First-principles data

Within r²SCAN+rVV10 with HSE06 band edges, P21/c HfO2(10-1) on Pnma SrGd2O4(001) (remark: 4f levels left out) is found to have a valence offset (film less substrate) of 0.00 eV and a conduction offset (film less substrate) of 0.57 eV.